We ran rev-vdW-DF2 on WVMo2S8 (space group P-6m2) and found that its D_calc is 5.347 g/cm3, its average nearest-neighbor distance is 2.396 Å, its cell parameter a is 3.167 Å, its unit-cell edge length c is 24.43 Å and its mean V-site bond distance (CN = 6) is 2.353 Å. When InAgS (space group Cmme) is calculated with LDA, the D_calc is 5.124 g/cm3, the average nearest-neighbor distance is 2.435 Å, the cell parameter a is 5.742 Å, the unit-cell edge length b is 9.915 Å, the unit-cell edge length c is 5.800 Å and the mean Ag-site bond distance (CN = 2) is 2.294 Å.